Computed values

At the vdW-DF2 level, a Hg_Al center in delafossite AgAlO₂ (space group No. 166) (1-in-7 replacement) (remark: doubtful: it includes the strain energy of another functional's geometry) shows a substitution energy E_sub of 9.95 eV.

According to DFT (PBEsol), a Pb_Al center in Cu₉GaAl₂ (space group No. 123) (1-in-8 replacement) has a substitution energy E_sub of 2.21 eV.